{"compound": "α-MoO3", "space_group": "Pnma", "system": "Pd at the Mo position (Pd_{Mo}), 25% Pd", "method": "r2SCAN+rVV10", "unit-cell parameter b [angstrom]": 3.738, "unit-cell edge length c [angstrom]": 3.869, "mean distance between the dopant and its 4 nearest neighbours [angstrom]": 1.896}